DFT results

TASK on r2SCAN+rVV10 geometries predicts that V-doped 2H-MoSe₂ (P63/mmc, 12.5% of Mo sites substituted, 2.0×10²¹ cm⁻³) (periodically doped bulk layered solid, neutral dopants, cell held at the pristine r2SCAN+rVV10 size and shape, no spin-orbit interaction) (remark: not checked against measurements) has a mean energy of the minority-spin V d level in the conduction band (above the valence band edge) of 2.19 eV, a bottom of the minority-spin V d level in the conduction band (above the valence band edge) of 1.75 eV, a top of the minority-spin V d level in the conduction band (above the valence band edge) of 2.55 eV, a filling fraction of the minority-spin V d level resonant with the conduction band of 0.0 % and a share on V of the minority-spin V d level in the conduction band of 39 %.